DFT results

| compound | method | remark | result |
|---|---|---|---|
| CH3CH2CHC adsorbed on the Si-terminated CoSi2(111) surface | rev-vdW-DF2 | - | shortest C–Si bond length between adsorbate and surface 1.84 Å; shortest C–Co bond length between adsorbate and surface 1.96 Å; length of the longest C-C bond within the adsorbed species 1.53 Å |
| one Cu atom on free-standing graphene with a single C vacancy, at 6% biaxial tension | HSE06+rVV10 on r²SCAN+rVV10 geometries | the same calculation in r2SCAN+rVV10 missed its lab check | E_b at the lowest-energy site, relative to the free atom (positive = bound) 5.05 eV; transition-state energy relative to the isolated atom, for passage through the sheet -4.83 eV; ΔE at the most stable site, relative to an adatom on the defect-free sheet -4.56 eV; energy change from an adatom on the pristine sheet to the transition state for crossing the sheet -4.34 eV |